First-principles data

hybrid DFT (HSE06) gives a neutral In vacancy in InGa3N2As2 in P3m1 (32-atom cell) (remark: doubtful) a net spin moment of the cell of 0.000 μB and a largest spin moment on one atom of 0.000 μB.
DD-RSH-CAM gives a neutral Cu vacancy in KCuHfS3 in Cmcm (36-atom cell) (remark: doubtful) a net spin moment of the cell of 1 μB.
r2SCAN+D3(BJ) predicts that a neutral Te-on-Ga antisite (site 6 of 8) in Ga8TeSe5S2 in P1 (32-atom cell) has a net spin moment of the cell of 1 μB and a largest spin moment on one atom of 0.315 μB.
DFT-PBEsol predicts that Y substituting for La in Ba2LaRuO6 in R-3 (1 in 4) (remark: not the ground state) has a net spin moment of the cell of 11.97 μB and a largest spin moment on one atom of 1.664 μB.